DFT results

At the the RPA on a reaction (on r²SCAN's orbitals) level, CuIrY2 (space group P21/m, monoclinic) shows a RPA reaction energy for release of solid Y of 0.82 eV per Y atom.